Compound; System; Functional; Remark; Height above the mid-plane of the sheet [Å]
lone gallium adatom on suspended monolayer 1H-WS2 with one oxygen dopant replacing an S atom of the upper face; where it lands from above; r2SCAN+rVV10; this method missed its lab check; 3.03
one V atom on free-standing monolayer h-BN with a Stone-Wales defect; where it lands from below; r2SCAN+rVV10; "this method missed its lab check; the atom heals the defect"; -2.28